Simulation summary

r2SCAN run on NbAlBa₂O₆ [Fm3̄m], temperature: 300, grain: 20 finished: lattice contribution to the thermal conductivity at room temperature, maximized over direction (Boltzmann equation, r2SCAN functional) = 8.66 W/m·K, average lattice thermal conductivity κ_L at room temperature without isotope scattering (Boltzmann transport equation, r2SCAN) = 8.69 W/m·K, Γ_4ph/Γ_total of heat-carrying phonons at room temperature (r2SCAN, BTE) = 4.3 %, phonon MFP at 50% of cumulative κ_L at room temperature from the Boltzmann transport equation with r2SCAN = 42.2 nm, lattice contribution to the thermal conductivity along a at room temperature (Boltzmann transport, r2SCAN functional) = 8.66 W/m·K, b-axis κ_l at room temperature obtained by solving the BTE with the r²SCAN functional = 8.66 W/m·K